First-principles data

## Al3GaPAsSb2 (Amm2)
r2SCAN+D4 results
ΔHf: -0.36 eV/atom

## Rb2AuCl (P4/mmm)
PET-OMat-S (machine-learned potential) results
bulk modulus B: 14 GPa

## palladium diantimonide (Pnnm, orthorhombic), ε_[010] = -2.4%, uniaxial
PBEsol results
lowest ω_opt(Γ) (< 0 if imaginary): 68.77 cm^-1

## Ag2CdSnS2Se2 (Fmm2)
r²SCAN results
lowest ω_opt(Γ) (< 0 if imaginary): 28.41 cm^-1

## HfN2Zn (I-42d, tetragonal)
PET-OMat-S (machine-learned potential) results
G_VRH: 46.55 GPa
aggregate Young's modulus Y (VRH): 125.5 GPa
energy relative to the P3m1 phase: 78.34 meV atom⁻¹
ν (Hill average): 0.347
longitudinal acoustic velocity (polycrystalline average): 4.926 km s⁻¹
polycrystalline shear wave velocity: 2.382 km s⁻¹

## Ga4SnAs2Se (I-42m)
HSE06 results
cell volume per atom: 25.0 Å3/atom

## AuBiOS (Cmme)
PBEsol results
cell volume per atom: 18.0 Å3/atom

## Cs4Ca2MgZnAs4 (I-42m)
HSE06 results
cell volume per atom: 33.6 Å3/atom

## AuKRbSb (Ama2, orthorhombic)
N12-SX results
calculated Eg: 1.52 eV

## BaAgSi6 (P4/mmm)
PBEsol results
density: 4.502 g/cc
average nearest-neighbour interatomic distance: 2.561 Å
lattice constant a: 4.731 Å
c lattice constant: 6.817 Å
average nearest-neighbor distance at the 5-coordinate Si site: 2.551 Å

## Li2Te (P63/mmc)
SG4 results
calculated minimum direct band gap: 2.274 eV

## Cu2HfSc2 (P-3m1, trigonal)
PET-MAD-S 1.6 (machine-learned potential) results
second-order elastic constant C44: 34.49 GPa
ν (Hill average): 0.355
longitudinal acoustic velocity (polycrystalline average): 4.195 km s⁻¹
polycrystalline shear wave velocity: 1.989 km s⁻¹
ΘD (elastic): 248.5 K

## CuTa5 (Cmmm, orthorhombic)
MACE-MPA-0 (machine-learned potential) results
G_VRH: 41.33 GPa
aggregate Young's modulus Y (VRH): 115.6 GPa
ν (Hill average): 0.398
longitudinal acoustic velocity (polycrystalline average): 3.965 km s⁻¹
polycrystalline shear wave velocity: 1.630 km s⁻¹
ΘD (elastic): 212.7 K

## TiZn (P4/mmm, tetragonal)
PET-MAD-S 1.6 (machine-learned potential) results
cell volume per atom: 15.2 Å3/atom

## lithium borocarbide (P-6m2, hexagonal)
LDA results
cell volume per atom: 7.3 Å3/atom

## OSTe2Zn4 (P-42m, tetragonal)
r²SCAN results
electronic density of states near the Fermi level (within about 0.4 eV): 0.093 states/eV per atom
energy of mixing ΔE_mix (reference states: Zn4OS3 and Zn4OTe3, both in space group P-43m): 44.78 meV atom⁻¹